Mg3Zn2In (110) in P4/mmm, no. 123, film thickness 6.9 Å; HISS (remark: doubtful); density of states within about 0.2 eV of the Fermi energy: 0.278 states/eV per atom
Sc3CoAg2 in Cmmm, no. 65, neutral Ag vacancy (VAg) (next to 6 Ag and 8 Sc), cell size N_atoms = 36; DFT-LDA; density of states within about 0.4 eV of the Fermi energy: 0.834 states/eV per atom
PbCd3SSe3 in Pmm2, no. 25; DD-r²SCANH; computed largest spacing between adjacent energy levels near the Fermi level: 1.887 eV; computed energy gap between occupied and unoccupied states: 1.887 eV
Rh4Ni in I4/mmm, no. 139; DFT (PBEsol); formation energy: 0.0 eV per atom